Calculations on PtAgRu6 (space group P2/m, no. 10) (cell parameters taken from CoAgRu6) with AM05 yield a N(E) within ~0.2 eV of EF of 0.881 states/eV per atom. With SOGGA, we obtain for Ti3Ta2NbGe4 (space group Amm2) (-2% biaxial strain in the (001) plane) a N(E) within ~0.2 eV of EF of 0.334 states/eV per atom. Calculations on Ti6FeGa2 (space group P-62m) with HSE06 yield a N(E) within ~0.2 eV of EF of 0.798 states/eV per atom. Calculations on Co5SnAs2 (space group Immm, no. 71) with PBEsol+SOC yield a N(E) within ~0.2 eV of EF of 1.112 states/eV per atom, a largest local magnetic moment (spin contribution) of 0.577 μB and a largest single-atom μ_orb (magnitude) of 0.056 μB. With PBEsol, we obtain for RuPd4PtSi3 (space group Amm2, no. 38) a N(E) within ~0.2 eV of EF of 0.402 states/eV per atom, a Voigt–Reuss–Hill shear modulus of 63.22 GPa, a Hill Young's modulus EH of 172.0 GPa, an isotropic Poisson ratio (VRH) of 0.360, an aggregate compressional wave velocity VP of 5.221 km/s and a polycrystalline transverse sound velocity of 2.439 km/s. With r²SCAN, we obtain for Ni2AuZn (space group I4/mmm, no. 139) (biaxial ε∥ = -2.25%, (001) plane) (remark: doubtful: the average over energy may be far from the value at the Fermi level itself, and can even change the other way) a N(E) within ~0.2 eV of EF of 0.832 states/eV per atom. With PBEsol, we obtain for MoP2 (space group C2/m, no. 12) a N(E) within ~0.2 eV of EF of 0.219 states/eV per atom, a Voigt–Reuss–Hill shear modulus of 126.6 GPa, a Hill Young's modulus EH of 312.4 GPa, an isotropic Poisson ratio (VRH) of 0.234, an aggregate compressional wave velocity VP of 7.719 km/s and a polycrystalline transverse sound velocity of 4.550 km/s. With PBEsol, we obtain for Au7Ge (space group Fm-3m) (remark: doubtful) a N(E) within ~0.2 eV of EF of 0.315 states/eV per atom.